{"compound": "reaction RuCp(CO)* → Ru(CO)* + (Cp)* on Ru(10-11)", "method": "harmonic transition-state theory on RPBE//rev-vdW-DF2", "remark": "DFT didn't follow the whole path", "log10 of the forward rate constant in s⁻¹ (200 °C)": -2.9, "log10 of the forward rate constant in s⁻¹ (300 °C)": -0.2, "log10 of the forward rate constant in s⁻¹ (400 °C)": 1.8, "log10 of the backward rate constant in s⁻¹ (300 °C, per site at unit coverages)": 2.8}
{"compound": "SiH₃OH* → SiH₃* + OH* on Mo(110)", "method": "harmonic transition-state theory on r2SCAN+rVV10//rev-vdW-DF2", "remark": "the same calculation in rev-vdW-DF2 missed its lab check on barriers; it probably has a faster way to split", "log10 of the forward rate constant in s⁻¹ (200 °C)": 5.1, "log10 of the forward rate constant in s⁻¹ (300 °C)": 6.4, "log10 of the forward rate constant in s⁻¹ (400 °C)": 7.3, "log10 of the backward rate constant in s⁻¹ (300 °C, per site at unit coverages)": 3.7, "log10 of the reaction probability per collision from the gas (300 °C)": 0.0}